Computed values

Within HSE06, ZnBeSe2 [Pna21, No. 33] is found to have a calculated smallest direct gap of 3.64 eV.
Li2FeSiO4 [P21/c, No. 14] was studied in r2SCAN+U, where its calculated smallest direct gap equals 3.01 eV.